Computed values

compound; symmetry; functional; volume [Å³ per atom]
O4 Y3; Fd-3m, cubic; r²SCAN; 15.6